Computed values

According to RPBE on r²SCAN+rVV10 geometries, Mn single atom on pristine 1H-phase WS2 monolayer, free-standing (remark: not checked against measurements; assumes that the spin changes freely) has a barrier to pass through the sheet from where it lands of 2.49 eV.
According to RPBE on r²SCAN+rVV10 geometries, single Pt atom on freestanding pristine monolayer 1T-HfS2 (remark: not checked against measurements; may not be converged) has a barrier to pass through the sheet from where it lands of 2.27 eV.
According to r²SCAN+rVV10, one Mo atom on free-standing monolayer 1T-PtS2 with one S vacancy in the upper face (remark: not checked against measurements; a trap on the path costs more to leave; from below, a trap on the path costs more to leave; assumes that the spin changes freely; leaving the opening costs more) has a barrier to pass through the sheet from where it lands (from above) of 1.85 eV and a barrier to pass through the sheet from where it lands (from below) of 1.28 eV.
At the r²SCAN+rVV10 on rev-vdW-DF2 geometries level, Cs single atom on pristine 1H-phase NbS2 monolayer, free-standing (remark: not checked against measurements; noisy, as this method makes the sheet falsely magnetic) shows a barrier to pass through the sheet from where it lands of 14.78 eV.
According to rev-vdW-DF2 on r²SCAN+rVV10 geometries, Nb single atom on divacancy-defective freestanding h-BN monolayer (remark: not checked against measurements; leaving the opening costs more) has a barrier to pass through the sheet from where it lands of 1.08 eV.
At the r²SCAN+rVV10 level, single Ir atom on freestanding pristine monolayer 1T-TiS2 (remark: not checked against measurements) shows a barrier to pass through the sheet from where it lands of 1.34 eV and a barrier to pass through the sheet from its deepest site of 1.44 eV.
At the rev-vdW-DF2 on r²SCAN+rVV10 geometries level, one Ru atom on free-standing single-layer trigonal-prismatic (1H) MoS2 with one top-face S vacancy, at 2% biaxial tensile strain (remark: not checked against measurements; from below, a trap on the path costs more to leave; assumes that the spin changes freely) shows a barrier to pass through the sheet from where it lands (from above) of 2.91 eV and a barrier to pass through the sheet from where it lands (from below) of 1.15 eV.
According to rev-vdW-DF2 on r²SCAN+rVV10 geometries, one Hf atom on a free-standing trigonal-prismatic (1H) WS2 monolayer missing two adjacent S atoms from its upper face (remark: not checked against measurements; from below, a trap on the path costs more to leave) has a barrier to pass through the sheet from where it lands (from above) of 4.53 eV and a barrier to pass through the sheet from where it lands (from below) of 0.95 eV.
According to RPBE on r²SCAN+rVV10 geometries, one Ga atom on free-standing nanoporous graphene with a H-terminated one-ring pore (6 C atoms removed, 6 rim atoms each bonded to one H) (remark: not checked against measurements) has a barrier to pass through the sheet from where it lands of 1.77 eV.
At the HSE06+rVV10 on r²SCAN+rVV10 geometries level, single Pb atom on freestanding monolayer h-BN with one N vacancy (remark: not checked against measurements) shows a barrier to pass through the sheet from where it lands (from above) of 6.54 eV and a barrier to pass through the sheet from where it lands (from below) of 6.54 eV.
At the RPBE on r²SCAN+rVV10 geometries level, single Sn atom on free-standing monolayer 1H-WS2 with one S of the top layer substituted by O (remark: not checked against measurements; assumes that the spin changes freely) shows a barrier to pass through the sheet from where it lands (from above) of 6.93 eV and a barrier to pass through the sheet from where it lands (from below) of 7.07 eV.
According to rev-vdW-DF2 on r²SCAN+rVV10 geometries, one Ag atom on free-standing pristine monolayer GaSe (remark: not checked against measurements) has a barrier to pass through the sheet from where it lands of 1.36 eV.
According to rev-vdW-DF2 on r²SCAN+rVV10 geometries, Na single atom on pristine 1H-phase WS2 monolayer, free-standing (remark: not checked against measurements) has a barrier to pass through the sheet from where it lands of 8.79 eV.
According to rev-vdW-DF2 on r²SCAN+rVV10 geometries, single Ir atom on freestanding pristine monolayer 1T-PtSe2 (remark: not checked against measurements; may not be converged; a trap on the path costs more to leave) has a barrier to pass through the sheet from where it lands of 0.79 eV.
According to rev-vdW-DF2 on r²SCAN+rVV10 geometries, single K atom on S-deficient freestanding monolayer 1T-SnS2, one S atom removed from the top surface (remark: not checked against measurements) has a barrier to pass through the sheet from where it lands (from above) of 2.06 eV and a barrier to pass through the sheet from where it lands (from below) of 2.37 eV.
At the HSE06+rVV10 on r²SCAN+rVV10 geometries level, one Li atom on free-standing monolayer graphene with a single C vacancy at 6% biaxial stretching (remark: not checked against measurements; leaving the opening costs more) shows a barrier to pass through the sheet from where it lands of 1.06 eV.
According to r²SCAN+rVV10, one Fe atom on free-standing monolayer 1T-TiS2 with one S vacancy in the upper face (remark: not checked against measurements) has a barrier to pass through the sheet from where it lands (from above) of 1.28 eV and a barrier to pass through the sheet from where it lands (from below) of 1.68 eV.
According to rev-vdW-DF2 on r²SCAN+rVV10 geometries, Cu on free-standing 1L h-BN with a V_B under +6% biaxial strain (tensile) (remark: not checked against measurements; leaving the opening costs more) has a barrier to pass through the sheet from where it lands of 0.17 eV.
According to RPBE on r²SCAN+rVV10 geometries, single Cd atom on a pristine 2D InSe sheet, one monolayer thick and freestanding (remark: not checked against measurements) has a barrier to pass through the sheet from where it lands of 1.82 eV.
According to HSE06+rVV10 on r²SCAN+rVV10 geometries, a single Bi adatom on free-standing graphene with a divacancy whose reconstruction gives three five-membered and three seven-membered rings (remark: not checked against measurements; assumes that the spin changes freely) has a barrier to pass through the sheet from where it lands of 8.66 eV.
According to RPBE on r²SCAN+rVV10 geometries, single Nb atom on freestanding 1H-WSe2 monolayer with one Se vacancy in the top Se layer (remark: not checked against measurements; the top is a crossing of two electronic states; from below, a trap on the path costs more to leave; assumes that the spin changes freely) has a barrier to pass through the sheet from where it lands (from above) of 3.76 eV and a barrier to pass through the sheet from where it lands (from below) of 1.40 eV.
According to HSE06+rVV10 on r²SCAN+rVV10 geometries, one Na atom on a free-standing trigonal-prismatic (1H) WSe2 monolayer missing two adjacent Se atoms from its upper face (remark: not checked against measurements) has a barrier to pass through the sheet from where it lands (from above) of 6.13 eV and a barrier to pass through the sheet from where it lands (from below) of 5.56 eV.
At the rev-vdW-DF2 on r²SCAN+rVV10 geometries level, W on free-standing 1L h-BN with a V_B under +6% biaxial strain (tensile) (remark: not checked against measurements; assumes that the spin changes freely; leaving the opening costs more) shows a barrier to pass through the sheet from where it lands of 0.15 eV.
According to HSE06+rVV10 on r²SCAN+rVV10 geometries, one aluminum atom on an unsupported 1T-PtS2 monolayer with two sulfur vacancies, one on each side, at the closest possible distance (remark: not checked against measurements; the empty opening is metastable; a trap on the path costs more to leave; leaving the opening costs more) has a barrier to pass through the sheet from where it lands of 0.56 eV.